* ThCr2Si2-type BaPd2As2 [I4/mmm]: DFT-PBEsol N(E) within ~0.4 eV of EF 0.505 states/eV per atom
* CdSn5O6 [Pmm2], F substituting for O (site 1 of 4), 1 in 12: DFT (LDA) N(E) within ~0.4 eV of EF 0.121 states/eV per atom
* Mg2AgAu [P4/mmm]: WC N(E) within ~0.4 eV of EF 0.286 states/eV per atom
* Si8CGe7 [Amm2], antimony-on-germanium substitution (site 2 of 4), 14.3% Sb: DFT-PBEsol N(E) within ~0.4 eV of EF 0.150 states/eV per atom
* carrollite (copper cobalt sulfide), phosphorus-on-sulfur substitution, 12.5% P: DFT-PBE N(E) within ~0.4 eV of EF 0.502 states/eV per atom
* IrPt2Al4 [Cm]: DFT-PBE N(E) within ~0.4 eV of EF 0.422 states/eV per atom
* Ag3Sb [Pmmn], Pb substituting for Ag (site 1 of 2), 16.7% Pb: SCAN N(E) within ~0.4 eV of EF 0.297 states/eV per atom
* Zr3TiN4 [P4/mmm]: DFT-PBEsol N(E) within ~0.4 eV of EF 0.371 states/eV per atom
* V3Co2NiSi3 [P3m1], neutral vacant silicon site (next to 1 Co and 3 Ni), 36-atom cell: DFT-PBE N(E) within ~0.4 eV of EF 0.685 states/eV per atom, spin polarization around the Fermi energy 4.75 %, total magnetic moment per cell 1.133 Bohr magnetons, maximum site-projected spin moment 0.435 Bohr magnetons
* TiCoPtAl [Pmmm], scandium-on-titanium substitution, 25% Sc: DFT-PBE N(E) within ~0.4 eV of EF 0.661 states/eV per atom, spin polarization around the Fermi energy 16.03 %, total magnetic moment per cell 3.527 Bohr magnetons, maximum site-projected spin moment 0.901 Bohr magnetons
* InGaTe2 [Pm], cadmium-on-indium substitution (site 1 of 3), 16.7% Cd: PBE+D3(BJ) N(E) within ~0.4 eV of EF 0.392 states/eV per atom
* TaMoN2 [Pmm2]: DFT (LDA) N(E) within ~0.4 eV of EF 0.392 states/eV per atom
* WC-type tantalum monocarbide: DFT-PBEsol N(E) within ~0.4 eV of EF 0.722 states/eV per atom
* ditungsten boride [I4/mcm], rhenium-on-tungsten substitution, under -2% of biaxial strain in the (001) plane, 6.25% Re: DFT-PBE N(E) within ~0.4 eV of EF 0.555 states/eV per atom
* Sn2GeTe4Se2, two-dimensional (2D) nanosheet: DFT-PBEsol N(E) within ~0.4 eV of EF 0.421 states/eV per atom, mixing energy relative to isostructural Sn2GeSe6 and Sn2GeTe6 sheets 3.638 meV per atom
* Cu6SnGe [Pmm2], neutral vacant tin site, 32-atom cell: DFT-PBEsol N(E) within ~0.4 eV of EF 0.290 states/eV per atom